Computed values

Task: estimate the r2SCAN+rVV10 result for a free-standing (201) film of 8 cation layers cut from antipolar orthorhombic (Pbca) ZrO2 (indexed on a 10.1 × 5.3 × 5.1 Å cell, with 3 H2O taken up on each face per 75 Å² cell) (remark: not checked against measurements).
Answer: diagonal component of the surface stress tensor along the 5.26 Å cell edge (tension positive) -0.65 N/m, surface stress component perpendicular to the 5.26 Å axis (positive in tension) 2.14 N/m and shear surface stress abs(f12) (axis 1 along the 5.26 Å lattice vector) 0.00 N/m